RPBE//rev-vdW-DF2 predicts that H transfer from adsorbed H2O to adsorbed acac, giving Hacac* + OH*, on Ir(111) (Hacac: acetylacetone (enol), acac: acetylacetonate) (remark: not checked against measurements) has a reaction energy relative to isolated adsorbed species, without coadsorbate interactions of 0.52 eV.
r²SCAN+rVV10//rev-vdW-DF2 predicts that the dissociation of adsorbed BBB into adsorbed B2 and B on the Co/Si-terminated CoSi(100) surface (remark: not checked against measurements; the surface itself rearranges; an adsorbed atom has sunk below the surface; the slab's lower magnetic state isn't used) has a reaction energy relative to isolated adsorbed species, without coadsorbate interactions of 0.28 eV.